Calculated properties

## (11-1) monoclinic VNi₅ surface in P2/m, monoclinic
r2SCAN meta-GGA results
surface formation energy: 2.18 J/m^2

## monoclinic NiP2 in C2/c, compare: structure
RPBE against the same structure relaxed again results
RPBE energy relative to the lower-energy structure reported for its trial: 1 meV/atom

## orthorhombic Na₃In₂P₃ in Cmc2₁, orthorhombic
r²SCAN+rVV10 results
crystal density: 3.59 g/cc
energy relative to the most stable decomposition products: 7 meV/atom
cohesive energy (E_coh): 2.90 eV per atom

## cubic MoSeBr in F-43m, cubic
r²SCAN+rVV10 results
magnetic moment: 0.00 Bohr magnetons per atom

## (103) orthorhombic Sc₂ZrN₃ surface in Immm, orthorhombic
r2SCAN meta-GGA results
E_vac − EF: 2.10 eV

## (210) A15 Mo₃Os surface in Pm-3n, cubic
r2SCAN meta-GGA results
surface formation energy: 3.14 J/m^2

## cubic IrPS in P2₁3, cubic
DD-r²SCANH with spin-orbit coupling results
calculated energy gap: 2.46 eV

## triclinic RbK₆Mo₃O₁₃ in P-1, triclinic
r²SCAN+U results
bulk modulus B: 23 GPa

## orthorhombic ZnBe₄Te₅ in Cmc2₁, orthorhombic
r2SCAN meta-GGA results
crystal density: 5.17 g/cc
energy relative to the most stable decomposition products: 13 meV/atom
cohesive energy (E_coh): 3.27 eV per atom

## tetragonal V₃WRe₅Al in I4/mmm, tetragonal, species: O2
r2SCAN meta-GGA results
energy release (−ΔE) on reactive uptake of O₂: 10.18 eV per molecule
O₂ mass uptake (step 1): 0.6 %

## hexagonal Zn₃Ga₄Al₃Ge₃N₁₃ in P6₃, hexagonal
r2SCAN meta-GGA results
Young's modulus: 278 GPa

## TbFeSi in P4/nmm
r2SCAN meta-GGA results
bulk modulus B: 93 GPa